transition-state theory on r2SCAN+rVV10 predicts that the reaction Ru(tmm)(CO)3 → Ru(tmm)(CO)2* + CO* (Ru(tmm)(CO)3 = tricarbonyl(trimethylenemethane)ruthenium) at a full inhibitor layer of diethyl sulfide (bound by Et2S → C4H9S* + ½ H2; 2.7 per nm²), less one molecule per cell, on bare Cu(111) surface (1.48 nm² supercell, gas pressure 10 Pa) (remark: not checked against measurements; the inhibitors move aside, over an unknown barrier; with estimated vibrations) has a Arrhenius activation energy of the reaction from the adsorbed state (250 °C) of 0.37 eV, a log10 of the prefactor of the reaction from the adsorbed state in s⁻¹ (250 °C) of 13.1, a log10 of the rate constant of the reaction from the adsorbed state in s⁻¹ (250 °C) of 9.5, a log10 of the reverse rate constant in s⁻¹ (250 °C) of 7.8 and a log10 of the forward rate per site in s⁻¹, ignoring the reverse reaction (250 °C) of 4.1.
r2SCAN gives a Zn atom (bonded to 4 O and 1 H; to 4 O without the defect; 1.93 Å from the defect) at an O vacancy holding one H (charge +1; as H on metal; the missing O was bonded to 1 In and 3 Zn; nearest metals Zn at 1.9 Å, In at 1.9 Å, Zn at 2.1 Å, Zn at 2.6 Å and Zn at 3.3 Å) in amorphous In-Zn oxide (In:Zn = 1:1) (remark: such values missed their lab check; a learned potential made the glass) a quadrupole coupling C_Q of ⁶⁷Zn of 18.5 MHz and a field-gradient asymmetry η of 0.67.
LAK on r2SCAN geometries gives a Ga atom (bonded to 4 O; 3.52 Å from the defect) at an O vacancy holding one H (charge +1; as H on metal; the missing O was bonded to 3 Ga; nearest metals Ga at 1.8 Å, Ga at 2.2 Å, Ga at 2.4 Å, Ga at 3.3 Å and Ga at 3.5 Å) in amorphous Ga-Zn-O with Ga:Zn = 5:1 (remark: such values missed their lab check; a learned potential made the glass) a quadrupole coupling C_Q of ⁷¹Ga of 11.8 MHz.
RPBE//r2SCAN+rVV10 gives the etch step (*Ge)2(*GeCl)GeCl + HF(g) → (*Ge)2(*GeCl)GeF + HCl(g) (HF replacing Cl) on germanium (100) surface in the 2×1 reconstruction with one chlorine atom at each end of every dimer (computational cell spanning 1.28 nm² in the surface plane) (remark: not checked against measurements) an adsorption energy before reaction (negative if bound) of 0.22 eV, a reaction energy (from the separated reactants to the separated products) of 0.20 eV, a reaction energy (from the separated reactants to the adsorbed products, before desorption) of 0.77 eV and a desorption energy of the gaseous product of -0.57 eV.
r2SCAN+rVV10//rev-vdW-DF2 gives the dissociation of Ru(TMM)(CO)3* into Ru(CO)3* and TMM* on Ru(10-15) (tmm: trimethylenemethane) (remark: the same calculation in rev-vdW-DF2 missed its lab check; an earlier saddle may be higher; it probably has a faster way to split; no saddle was found on the path) an energy of the proposed path's top above the adsorbed reactant of 0.26 eV and an energy of the proposed path's top relative to the gas-phase reactant of -5.17 eV.
RPBE predicts that B on the Si sublattice at the (011) twin in C54 TiSi2 (0.88 solute atoms per nm², with a the shortest axis and c the longest) (remark: not checked against measurements) has a segregation energy from the same sort of site in bulk TiSi2 (negative if bound) (most stable site) of -0.55 eV.
HSE06 ΔSCF on r2SCAN geometries gives an O atom (neighbours Ga at 1.97 Å (which has 5 O), Zn at 2.01 Å (4 O), In at 2.06 Å (5 O), In at 2.27 Å (6 O); 3.12 Å from the defect) at interstitial H (charge -1; as H on metal; nearest metals Ga at 1.8 Å, In at 2.0 Å, Zn at 2.4 Å, In at 2.5 Å and Ga at 2.8 Å) in a-In–Ga–Zn–O with cation ratio In:Ga:Zn = 3:2:1 (remark: not checked against measurements; a learned potential made the glass; usually not the lowest form at this charge; includes a lasting rearrangement of the glass; without the cell's charged background, about 0.2 eV higher per unit of positive charge) a core-level O 1s binding-energy shift (relative to its element's mean in the defect-free film) of 0.79 eV.
RPBE//r2SCAN+rVV10 predicts that the etch step (*Ge)(*Si)SiCl2 → the surface without it + SiCl2(g) (SiCl2 leaving; once the site has reacted with 1 Cl2) on Si0.5Ge0.5(100)-2×1 capped with one Cl per dimer atom (simulation cell with a 1.22 nm² cross-section parallel to the surface) (remark: not checked against measurements; includes the strain of a crowded layer; one random arrangement of the alloy) has a reaction energy (to the adsorbed products, before desorption) of 0.29 eV.
optB88-vdW//rev-vdW-DF2 predicts that the reaction Ru(CO)* → Ru* + CO* on Ru/Si-terminated CsCl-type RuSi(110) (remark: the same calculation in rev-vdW-DF2 missed its lab check) has an activation barrier from the adsorbed reactant of 0.52 eV.
r2SCAN predicts that cation-vacancy-compensated O-doped zinc blende Al0.67Sc0.33N (O on 6.25% of anion sites, vacancies on 2.08% of cation sites) (no applied stress, one SQS realization with cell contents Al31Sc16N45O3) (remark: not checked against measurements) has an energy relative to the wurtzite phase of 116.3 meV per formula unit.
harmonic transition-state theory on RPBE//rev-vdW-DF2 predicts that the surface reaction CH3NH_ads → CH3N_ads + H_ads on single-crystal Ir(111) has a log10 of the forward rate constant in s⁻¹ (200 °C) of 4.5, a log10 of the forward rate constant in s⁻¹ (300 °C) of 6.0, a log10 of the forward rate constant in s⁻¹ (400 °C) of 7.1 and a log10 of the backward rate constant in s⁻¹ (300 °C, per site at unit coverages) of 1.1.
RPBE on r2SCAN geometries gives germanium incorporated on the nickel sublattice in nickel monosilicide (NiSi) in Pnma, no. 62 (remark: not checked against measurements) a solution energy (against bulk Ge and bulk Ni) of 3.35 eV.
transition-state theory with Eckart tunneling on ωB97M-V//ωB97X-D3(BJ) predicts that the gas-phase ligand exchange Rh(Me-amd)(CO)2 + BH3 → RhH(CO)2 + BH2N(C(CH3)(NCH3))(CH3) (Me-amd: N,N'-dimethylacetamidinate) (remark: not checked against measurements; in ωB97M-V at 300 °C it's limited by collisions, so only an upper bound; overstated, as the saddle lies below the reactants; the pair may be trapped as a complex) has a log10 of the reaction probability per collision (100 °C, high-pressure limit) of 0.0, a log10 of the reaction probability per collision (200 °C, high-pressure limit) of 0.0, a log10 of the reaction probability per collision (300 °C, high-pressure limit) of 0.0 and a log10 of the reaction probability per collision (400 °C, high-pressure limit) of 0.0.
r2SCAN gives interstitial O in amorphous In-Ga-Zn-O with an In:Ga:Zn atomic ratio of 5:1:6 (at a site where it rests at charge 0 as a peroxide ion, with O bonded to In at 2.17 Å, Zn at 2.21 Å, In at 2.55 Å, and O bonded to In at 2.13 Å, In at 2.38 Å, In at 2.41 Å) (remark: a learned potential made the glass; not checked against measurements, and a related check on crystals missed; a single hole may be bound too weakly; one site in one model; in a larger cell the conduction band may take its electrons) an effective correlation energy U of 0.05 eV.
PBEsol predicts that migration of the boron interstitial in cubic diamond (carbon) (path: the lowest for long-range travel, charge +1) (remark: a rival form or path lies close; the same calculation in r2SCAN missed its lab check) has a lowest principal value of the saddle's elastic dipole less the ground state's orientation average (positive if it expands the crystal) of -18.4 eV, a middle principal value of the saddle's elastic dipole less the ground state's orientation average (positive if it expands the crystal) of -16.5 eV and a highest principal value of the saddle's elastic dipole less the ground state's orientation average (positive if it expands the crystal) of 21.9 eV.
ωB97M-V//ωB97X-D3(BJ) predicts that gaseous SeOF2 (name: difluorooxoselenium) has a O 2p share of the orbital emptied by vertical ionization of 72 %, a F 2p share of the orbital emptied by vertical ionization of 13 %, a Se 4s share of the orbital emptied by vertical ionization of 7 %, a Se 4p share of the orbital emptied by vertical ionization of 6 % and a root-mean-square radius of the orbital emptied by vertical ionization of 1.4 Å.
PBE0-D3(BJ)/SMD//B3LYP-D4 predicts that the aqueous-phase reaction of HF, aided by H3O⁺, with the silicon nitride model compound Si(NHSiH3)2(NH2)-NHSiH3 to break the Si–N bond (3 extra explicit H2O, [preassociated etchant] = 1 M, associative mechanism) (remark: this method missed its lab check; probably overstates the barrier, as another protonated group would leave first; ωB97M-V's Si-N barriers are far below those from measured etch rates) has a Gibbs energy barrier at 25 °C (largest rise from the reactants or any minimum reached first) of 32.6 kJ/mol and a log10 of the Eyring rate per bond in s⁻¹ (25 °C, 1 mol/L of preassociated etchant) of 7.1.
RPBE//rev-vdW-DF2 predicts that fluorine loss from adsorbed SiCl3F (SiCl3F* → SiCl3* + F*) on the Mo/Si-terminated (110) slab of tetragonal MoSi2 (remark: not checked against measurements) has a reaction energy (each species adsorbed separately) of 0.24 eV.
r2SCAN+rVV10 predicts that a 2-atom W cluster on TiN(111), with a full layer of O in the places of the next N (lowest flat-lying form) (remark: an idealized termination) has a shortest W-W distance within the cluster of 2.26 Å, a shortest distance to a surface O atom of 1.96 Å, a net Bader charge on the cluster of 1.69 e, a net Hirshfeld spin moment on the cluster of 1.8 μB and an adhesion energy against the free cluster frozen in this shape (positive if bound) of 4.53 eV.
PBE0-D3(BJ) gives the gas-phase reaction Hf(MeCp)(NMe2)3 → Hf(MeCp)(NMe2)2 + NMe2 (remark: not checked against measurements) a bond dissociation enthalpy at 298 K of 357.6 kJ/mol and a reaction entropy at 298 K and 1 bar of 200 J/(mol K).
rev-vdW-DF2//r2SCAN+rVV10 gives the reaction O(surface) + 2 HCl(g) → 2 Cl(surface) + H2O(g) on initially bare MgO(100), after replacing 0.7 O per nm² by 2 Cl each (1.41 nm² cell) (remark: not checked against measurements) a mean reaction energy (from zero up to this coverage) of -0.67 eV.
r2SCAN gives diamond-structure Ge (Fd-3m) in which B replaces 0.781% of the atoms (N_B = 3.4×10²⁰ cm⁻³) (ordered array of charge-neutral dopants, undoped r2SCAN cell parameters, dopant point group -43m) (remark: not checked against measurements) a mean nearest-neighbor distance of B of 2.162 Å, a displacement of B from the lattice site of 0.00 Å and a mean nearest-neighbor distance of the replaced atom in the undoped host of 2.458 Å.
r2SCAN+rVV10 gives tetragonal (P42/nmc) HfO2 with Al on 6.25% of the cation sites and compensating vacancies on 1.56% of the O sites (clamped to the polar phase's (111) plane at -3% biaxial strain, in its own lowest orientation, one quasi-random Hf30Al2O63 cell) (remark: not checked against measurements; the tetragonal cell is distorted, and is tetragonal only on average) a calculated band gap (counting any defect levels) of 4.68 eV.
r2SCAN predicts that the silicon–tungsten complex (Si_Hf–W_Hf) in baddeleyite-type hafnium dioxide (charge +2, C1 symmetry, local vibrational mode: the highest of 2, mainly a stretch of O-Si) (remark: its lab check passed, but had no case like this) has an isotope shift of the harmonic wavenumber (³⁰Si in place of ²⁸Si at the defect's Si) of -5.9 cm-1 and an isotope shift of the harmonic wavenumber (¹⁸O in place of ¹⁶O at an O 1.64 Å from the defect's Si) of -38.1 cm-1.
HSE06 on r2SCAN geometries predicts that an In atom (bonded to 6 O; 3.48 Å from the defect) at interstitial H (charge -1; as H on metal; nearest metals Zn at 1.8 Å, In at 1.9 Å, Zn at 3.0 Å, Zn at 3.1 Å and In at 3.2 Å) in a-In–Ga–Zn–O with cation ratio In:Ga:Zn = 4:2:3 (remark: such values missed their lab check, which had only other elements; a learned potential made the glass; usually not the lowest form at this charge) has a quadrupole coupling C_Q of ¹¹⁵In of 179 MHz.
r2SCAN+rVV10 predicts that AlMeCl2 adsorbed on amorphous SiO2 with 4.1 OH per nm² (coverage 0.69 per nm², intact) (remark: one small patch, and a learned potential made the glass; the surface is metastable, as it has a lower form) has a shortest bond from adsorbate Al to surface O of 1.87 Å, a shortest hydrogen bond (O-H···Cl, from the surface's H to the acceptor) of 2.28 Å, a largest change in Al-Cl bond length on adsorption of 0.096 Å, a largest change in Al-C bond length on adsorption of 0.005 Å and a largest change in C-H bond length on adsorption of 0.003 Å.
PBE0-D3(BJ) on r2SCAN+rVV10 geometries predicts that one Ar atom in Al2O3 in non-crystalline form (lowest-energy site in one cell, centered 2.31 Å from the nearest atom of the pristine glass, shortest contact Ar–O 2.54 Å) (remark: not checked against measurements; a learned potential made the glass) has a solution energy (from the free gas, negative if bound) of 1.13 eV.
PBEsol predicts that a 6-atom Cu cluster on bare θ-TaN(0001), ending in Ta (lowest flat-lying form) has a shortest Cu-Cu distance within the cluster of 2.58 Å, a shortest distance to a surface Ta atom of 2.44 Å, a net Bader charge on the cluster of -2.22 e, a net Hirshfeld spin moment on the cluster of 0.0 μB and an adhesion energy against the free cluster frozen in this shape (positive if bound) of 15.20 eV.
LAK on r2SCAN geometries gives a Ga atom (with a share of the trapped electrons; neighbours O at 1.86, 1.95 and 1.98 Å; nearest metal Ga at 2.45 Å; 1.48 Å from the defect) at an O vacancy (charge 0; the missing O was bonded to 1 In and 2 Ga; nearest metals Ga at 1.4 Å, Ga at 1.5 Å, In at 2.3 Å, In at 3.3 Å and In at 3.7 Å) in amorphous InGaZnO4 (cooled at 270 K/ps) (remark: such values missed their lab check; a learned potential made the glass; includes a lasting rearrangement of the glass) a quadrupole coupling C_Q of ⁷¹Ga of -35.1 MHz and a field-gradient asymmetry η of 0.10.
LAK + Boltzmann transport with a constant mean free path predicts that BaPtCd2 in Cmcm (r2SCAN structure, axes a < c < b) (remark: the same calculation in r2SCAN missed its lab check; so anisotropic that a polycrystal's value can lie far from the mean) has an apparent carrier density from the size of the mean Hall coefficient at 295 K of 4.20 ×10²² cm⁻³ and a Hall mobility at 295 K per nm of mean free path of 0.756 cm²/(V s).
r2SCAN+rVV10 predicts that zinc blende GaN co-doped with 16.7% Ca and 16.7% Ti on the cation sites (no applied stress, one SQS realization with cell contents Ga32Ca8Ti8N48) (remark: not checked against measurements) has a lattice constant a of 4.626 Å.
PBEsol on rescaled r2SCAN geometries predicts that chlorine trapped by the titanium vacancy in titanium trialuminide (TiAl3) in I4/mmm, no. 139 (Cl coordinated by 3 Ti and 9 Al, one Al displaced from its lattice site onto the Ti sublattice) (remark: not checked against measurements) has a binding energy of interstitial Cl to the vacancy (positive if they attract, without zero-point energy) of 3.23 eV and a binding energy of interstitial Cl to the vacancy (positive if they attract, with zero-point energy from r2SCAN) of 3.25 eV.